Computed values

[r2SCAN] oxygen interstitial close to the amorphous HfO2/amorphous In2O3 interface, 1.7 Å into the amorphous HfO2 from interface 2, bonded to 2 In + 1 O at charge +2, bonded to 2 Hf + 1 In at charge -2 (remark: one site in one model; a metastable level in HSE06; includes a wider rearrangement of the stack; the defect moves or rebonds away from this site; not converged with the cell's size; the same calculation in HSE06 missed its lab check): (-1/-2) charge transition level above the VBM of amorphous In2O3 = 0.15 eV